DFT results

compound; symmetry; case; method; remark; result; measured
trigonal Zn2HgSe2Te(11-20) slab; P3m1, No. 156; d_slab = 4.2 Å; HISS; -; calculated smallest direct gap 3.004 eV; -
Pd2SbTe3; P-3; Sn substituting for Sb, 1 in 6; DFT-HSE06; -; substitution energy -0.2 eV; -
tetragonal Sn7MgO8; I4mm, No. 107; bismuth at the tin position (Bi_Sn) (site 4 of 7), sublattice concentration 1/14; HSE06+D3(BJ); -; calculated gap between filled and empty levels 0.000 eV; -
orthorhombic SnSr2O4; Cmce, No. 64; bismuth at the tin position (Bi_Sn), sublattice concentration 1/4; AM05; doubtful: it includes the strain energy of another functional's geometry; substitution energy 3.0 eV; -
D019 Ir3W(10-10) slab; -; d_slab = 9.5 Å; DFT-PBEsol; -; work function 5.1 eV; -
cubic YB6; Pm-3m, No. 221; selenium at the boron position (Se_B), sublattice concentration 1/24; DFT-HSE06; -; density of states within about 0.4 eV of the Fermi level 0.116 states/eV per atom; -
monoclinic Ru3CaBaO10; Cm, No. 8; -; DFT-r2SCAN; doubtful; formation energy -1.7 eV per atom; -
trigonal GaCdInF6; P312, No. 149; neutral hydrogen at an interstitial site (H_i), relative to the pure elements, supercell of 27 atoms; SevenNet-l3i5 (machine-learned potential); -; formation energy 1.5 eV; -
monoclinic CuRh6Mg5; C2/m, No. 12; gold at the rhodium position (Au_Rh) (next to 2 Cu, 6 Mg and 6 Rh), sublattice concentration 1/12; DFT-r2SCAN; -; density of states within about 0.4 eV of the Fermi level 0.690 states/eV per atom; -
monoclinic Bi3Y6TeSe2; C2/m, No. 12; -; DFT-PBEsol; -; lowest optical phonon at the zone centre (negative if imaginary) 47.83 cm⁻¹; -
tetragonal Cu4Pt5; I4/mmm, No. 139; -; WC; -; calculated band gap 0.0 eV; -
orthorhombic Al6Fe; Cmcm, No. 63; manganese at the iron position (Mn_Fe), sublattice concentration 1/4; DFT-HSE06; -; density of states within about 0.4 eV of the Fermi level 0.236 states/eV per atom; -
orthorhombic Ge5Si2C; Cmm2, No. 35; -; HISS; doubtful; density of states within about 0.4 eV of the Fermi level 0.022 states/eV per atom; -
tetragonal AlZnY4(101) slab; P4/mmm, No. 123; d_slab = 10.1 Å; DFT (LDA); doubtful: it includes the strain energy of another functional's geometry; surface energy 1.5 J/m²; -
rhombohedral In4Rh3(0001) slab; R-3m, No. 166; d_slab = 7.2 Å; DFT-HSE06; -; density of states within about 0.2 eV of the Fermi level 0.496 states/eV per atom; -
monoclinic GeSi2; P2/m, No. 10; boron at the silicon position (B_Si) (next to 4 Si), dopant: B, 12.5%; TASK; -; "calculated widest gap near the Fermi level 0.473 eV; calculated gap between filled and empty levels 0.000 eV"; -
tetragonal InAgGeO4; I-4, No. 82; neutral native oxygen interstitial (O_i), 28-site supercell; DFT-PBEsol; doubtful: the moment doesn't fit the electron count, so bands are partly filled on this k-mesh; "calculated widest gap near the Fermi level 0.244 eV; calculated gap between filled and empty levels 0.000 eV"; -
monoclinic Cu5RuTi6; Cm, No. 8; -; SOGGA; -; density of states within about 0.4 eV of the Fermi level 0.813 states/eV per atom; -
monoclinic HgCu2SiSTe3; Cm, No. 8; gallium at the mercury position (Ga_Hg), sublattice concentration 1/4; DFT-HSE06; doubtful: it includes the strain energy of another functional's geometry; substitution energy 0.4 eV; -
tetragonal RhIr2Fe(100) slab; I4/mmm, No. 139; d_slab = 3.8 Å; r²SCAN+rVV10; -; "density of states within about 0.2 eV of the Fermi level 1.192 states/eV per atom; spin polarisation near the Fermi level -19.55 %; largest spin moment on one atom 3.351 μB"; -
cubic Ba2As; Fm-3m, No. 225; neutral barium-on-arsenic antisite (Ba_As), 24-site supercell; DFT-r2SCAN; -; "mean outward shift of the defect site's first shell of neighbours 0.335 Å; largest shift of a host atom 0.335 Å"; -
TaNbMo2; P4/mmm; (110) surface, 6.8 Å film; DFT-HSE06; -; calculated band gap 0.0 eV; -
monoclinic In3Pd7(010) slab; C2/m, No. 12; d_slab = 8.2 Å; r²SCAN+SOC; -; work function 4.5 eV; -
orthorhombic Sn4In2NiSc2(100) slab; Cmmm, No. 65; d_slab = 8.5 Å; DFT (LDA); -; density of states within about 0.2 eV of the Fermi level 0.687 states/eV per atom; -
rhombohedral Al9Y2Sr; R-3m, No. 166; neutral aluminum-site vacancy (V_Al) (site 1 of 3), 48-site supercell; HSEsol; -; density of states within about 0.4 eV of the Fermi level 0.371 states/eV per atom; -
monoclinic MoTaSe4; Pm, No. 6; two-dimensional crystal, 1-layer-thick film; r²SCAN+D3(BJ); -; density of states within about 0.2 eV of the Fermi level 0.500 states/eV per atom; -
hexagonal InAuZr; P63/mmc, No. 194; -; BLYP; doubtful: it includes the strain energy of another functional's geometry; formation energy -0.3 eV per atom; -
tetragonal SnNb14Ta; P4/mmm, No. 123; neutral tantalum-on-niobium antisite (Ta_Nb) (site 2 of 5), relative to the pure elements, supercell of 32 atoms; DFT-HSE06; doubtful: it includes the strain energy of another functional's geometry; formation energy 0.1 eV; -
rhombohedral Ge6C; R3m, No. 160; neutral germanium-site vacancy (V_Ge) (site 8 of 12), 42-site supercell; AM05; -; density of states within about 0.4 eV of the Fermi level 0.182 states/eV per atom; -
rock-salt InAs(110) slab; -; d_slab = 4.0 Å; vdW-DF-cx; doubtful: it includes the strain energy of another functional's geometry; surface energy 0.6 J/m²; InAs (F-43m): surface energy 0.43 J/m² (single crystal, (110) face, indentation)
rhombohedral Pd3S2(10-11) slab; R32, No. 155; d_slab = 13.1 Å; DFT-HSE06; doubtful: it includes the strain energy of another functional's geometry; surface energy 0.5 J/m²; -
monoclinic VW3S7Se; Pm, No. 6; neutral vanadium-on-tungsten antisite (next to 4 S and 2 Se), relative to the pure elements, supercell of 24 atoms; TM; doubtful: it includes the strain energy of another functional's geometry; formation energy -0.1 eV; -